compound & symmetry & functional & arithmetic mean of the Voigt and Reuss shear moduli [GPa] & VRH-averaged elastic modulus E [GPa] & Poisson's ratio from the Hill-averaged bulk and shear moduli & polycrystalline P-wave velocity [km s⁻¹] & polycrystalline transverse sound velocity [km s⁻¹] & θ_D from the mean sound velocity [K] \\
\hline
LuYTa2O8 & P2, monoclinic & SevenNet-l3i5 (machine-learned potential) & 46.61 & 116.5 & 0.250 & 4.118 & 2.377 & 337.3 \\